{"formula": "hydroxylated monoclinic HfO2(001), with 7.6 bridging OH per nm²", "case": "band of the antisymmetric Hf-O stretch of OH bonded to two Hf (mixed with the antisymmetric Hf-O stretch of O bonded to two Hf and Mo; 2 modes per cell) at the reacting site before the step O-H* + O-MoO2Cl* → (O)2MoO2* + HCl (earlier: MoO2Cl2 binds at O-H and loses Cl as HCl), 1.1 nm² cell", "xc": "rev-vdW-DF2", "remark": "such values missed their lab check in r2SCAN+rVV10; less sure, as it couples to atoms that were held", "intensity-weighted centroid of the harmonic frequencies [cm-1]": 524}
{"formula": "OH-terminated α-cristobalite SiO₂(101) with 4.9 single Si-OH groups per nm²", "case": "band of the O-H stretch of OH bonded to Hf and Ti (one mode per cell) at the reacting site after the step Hf-O-H* + TiCl4 → Hf-O-TiCl3* + HCl (earlier: HfCl4 binds at O-H and loses Cl as HCl, then H2O replaces the grafted group's Cl with OH, releasing HCl (three times)), computational cell 1.6 nm² in area", "xc": "r2SCAN+rVV10", "remark": "the product may have lower forms", "⟨d⟩ of the stretching bonds [angstrom]": 0.963, "k_∥ (Cartesian, interatomic, along the bond) [eV/Å²]": 49.5}